DFT results

regular As-As bond near the Al2O3/As-terminated In0.5Ga0.5As(001) interface, 1.2 Å into the In0.5Ga0.5As from interface 1, the upper As-terminated (001) face of In0.5Ga0.5As against Al2O3, total charge 0, reaction: among the atoms of As-As + H2O, a step that breaks As-Al and O-H and forms As-H by HISS (remark: one path at one site in one model; a more direct path may be much lower; not checked against measurements) → apparent activation energy relative to the separated neutral site and gas-phase H2O 0.34 eV